Computed values

Formula	Case	Method	Remark	Electron injection barrier at the electrode from which the polarization points away [eV]	Φn (P pointing toward the interface) [eV]	p-type SBH (polarization away from the interface) [eV]	Hole barrier Φh at the interface with positive bound polarization charge [eV]
metal-ferroelectric-metal stack of (111)-oriented Pca2_1 Hf0.5Zr0.5O2 and Ir(111) electrodes at zero bias	6 cation planes thick, ordered alloy, fcc Ir strained to fit the film, abrupt single-domain model, polarization counted from cubic fluorite, with 1/2 O removed and 1/2 N added for each outermost cation at its top interface, polarized away from the top interface	TASK on r²SCAN+rVV10 geometries	the same calculation in HSE06 missed its lab check	2.38	2.72	2.94	2.60